Al4BP5 (R3m) by HSE06 (remark: doubtful) → electron band mass 0.23 mₑ
Na5LiO6 (R32) by r2SCAN → electron band mass 0.62 mₑ